Within r2SCAN meta-GGA, the (001) surface of Gd3BiO7 [P-1] (top layer a half-occupied layer of Bi, then 2 O, from the bulk band edges) is found to have a conduction band minimum below the vacuum level of 3.53 eV.

Within r2SCAN with HSE06 band edges, substitutional Tm on the Sr site (TmSr) in Sr2Hf3O8 [C2/m] (in the growth environment that most promotes this defect) (remark: further charges may be stable) is found to have a defect formation enthalpy with the Fermi energy at midgap of -1.02 eV.

Nb and Y on each other's sites in Y6NbO12 [R-3] (charge: 0) was studied in r2SCAN meta-GGA, where its formation energy of a close antisite pair equals 1.01 eV.

Within r2SCAN meta-GGA, a chemically disordered alloy of Cu0.625Ag0.375AlS2 [I-42d] is found to have a formation enthalpy of -0.94 eV per atom.

Within r2SCAN+rVV10 with HSE06 band edges, a Pr substitutional on Ag in Ag₂In₂Se₃S [C2, No. 5] (under the most favorable growth conditions for the defect) (remark: further charges may be stable) is found to have an E_f(q = +2, EF = E_VBM) of 0.83 eV, an E_f(q = +1, EF = E_VBM) of 1.94 eV and an E_f(q = 0, EF = E_VBM) of 3.10 eV.

Within r2SCAN meta-GGA, the (011) surface of sodium biselenate [P21/c] (top layer O, then O and O) is found to have an ESS − EV (filled surface states) of 0.29 eV and a tensile surface stress τ averaged over in-plane directions of 0.2 N/m.

Within HSE06 hybrid DFT, substitutional Al on the Hf site (AlHf) in monoclinic hafnium(IV) oxide is found to have a charge-state transition level (0/−) referenced to the VBM of 0.84 eV and a charge-state transition level (0/−) under the CBM of 4.85 eV.

Within r2SCAN+rVV10 with HSE06 band edges, P vacancy in Rb6InP3S14 [C2/c] (site 4e at 0 0.94 0.25, in the growth that favours it most) (remark: further charges may be stable) is found to have a defect formation enthalpy with the Fermi energy at midgap of 0.69 eV.

Within HSE06 hybrid DFT, substitutional Zr on the Nd site (ZrNd) in NdBi2O4Br [P4/mmm] (remark: further charges may be stable; 4f levels left out) is found to have a charge-state transition level (+/0) referenced to the VBM of 2.14 eV and a charge-state transition level (+/0) under the CBM of 0.00 eV.

The (010) surface of La3InS6 [P21212] (top layer a half-occupied layer of In, then S) was studied in r2SCAN meta-GGA, where its surface energy equals 0.81 J/m^2.

Within r2SCAN meta-GGA, a neutral Ge monovacancy (VGe) in Hf3GeO8 [I-42m] (Ge-rich chemical potentials) is found to have a variation of the total magnetic moment of 0.0 μB.

Within r2SCAN meta-GGA, P on Si's site next to a vacancy of N in beta-Si3N4 [P63/m] (remark: P_Si–v_N can rearrange into a lower defect) is found to have a charge-state transition level (2+/0) referenced to the VBM of 1.13 eV and a charge-state transition level (0/3−) referenced to the VBM of 3.49 eV.

Within r2SCAN with HSE06 band edges, substitutional F on the S site (FS) in iridium disulphide [Pnma] (Wyckoff position 4c at (0.49, 0.25, 0.72), growth conditions giving the defect its lowest formation energy) is found to have a defect formation enthalpy with the Fermi energy at midgap of 0.53 eV.

O on As's site next to interstitial H in zinc-blende GaAs [F-43m] was studied in HSE06 hybrid DFT, where its binding energy Eb (positive = bound) for O_{As}^+ + H_{i}^+ → (O_{As}-H_{i})^2+ equals 0.86 eV and its binding energy Eb (positive = bound) for O_{As}^+ + H_{i}^- → (O_{As}-H_{i})^0 equals 1.91 eV.

The (011) surface of Sr5Zr3F22 [P21212] (top layer F, then 2 F, F and F, from the bulk band edges) was studied in r2SCAN meta-GGA, where its ionization potential (IP) equals 8.92 eV.

Within HSE06 hybrid DFT, the (011) surface of BaAgScSe2S [Cmcm] (top layer Ag, then SeS, from the bulk band edges) is found to have a conduction band minimum below the vacuum level of 3.50 eV.